Calculated properties

We ran transition-state theory on HSE06-D3(BJ)//r²SCAN+rVV10 on MoO2Cl2 adsorbed on a full inhibitor layer of aniline (bound by aniline → C6H6N* + H*; 1.4 per nm²) on dried a-SiO2 substrate with strained Si exposed at the surface and free OH at 1.4 groups/nm² (cell footprint 1.45 nm²) (remark: not checked against measurements; one patch of a glass that a learned potential made; the slab has a lower form; with estimated vibrations) and found that its Arrhenius activation energy of molecular desorption at 400 °C is 0.74 eV, its log10 of the molecular desorption rate constant in s⁻¹ at 250 °C is 11.2 and its log10 of the molecular desorption rate constant in s⁻¹ at 400 °C is 12.8.